DFT results

crystal; space group; method; result
MnZn13; C2/m; r2SCAN meta-GGA; "dNN(Zn–Zn) 2.51 Å; minimum Mn–Zn interatomic distance 2.52 Å"
Sc₂SnS; R-3m; r2SCAN meta-GGA; "minimum Sc–S interatomic distance 2.56 Å; minimum Sc–Sn interatomic distance 3.03 Å"
KPtPaS3; Cmcm; r2SCAN meta-GGA; "minimum Pt–S interatomic distance 2.41 Å; minimum Pa–S interatomic distance 2.70 Å; minimum K–S interatomic distance 3.21 Å"
SbSCl9; R-3m; r2SCAN+rVV10; "minimum S–Cl interatomic distance 2.00 Å; minimum Sb–Cl interatomic distance 2.39 Å"
RbPbIO₆; P6₃22; r2SCAN meta-GGA; "minimum I–O interatomic distance 1.90 Å; minimum Pb–O interatomic distance 2.18 Å; minimum Rb–O interatomic distance 2.90 Å"
MnIn₂Cl₄; Pbam; r2SCAN+U+rVV10; "minimum Mn–Cl interatomic distance 2.50 Å; minimum In–Cl interatomic distance 2.97 Å"
U2Ni12P7; P-6; r2SCAN meta-GGA; "minimum Ni–P interatomic distance 2.14 Å; minimum U–P interatomic distance 2.88 Å"
Ta₄Co₅Sb₅; I-4; r2SCAN meta-GGA; "minimum Ta–Co interatomic distance 2.45 Å; minimum Co–Sb interatomic distance 2.49 Å"
FeNi₂Pd₅; Pbam; r2SCAN meta-GGA; "minimum Fe–Pd interatomic distance 2.60 Å; minimum Ni–Pd interatomic distance 2.61 Å"
C₃₆H₄₄; P-1; r2SCAN+rVV10; "minimum C–H interatomic distance 1.08 Å; dNN(C–C) 1.36 Å"
Y₂CuGe₆; Amm2; r2SCAN meta-GGA; "minimum Cu–Ge interatomic distance 2.31 Å; dNN(Ge–Ge) 2.46 Å; minimum Y–Ge interatomic distance 2.99 Å"
CaIn; I4/mmm; r2SCAN meta-GGA; "dNN(In–In) 3.21 Å; minimum Ca–In interatomic distance 3.33 Å"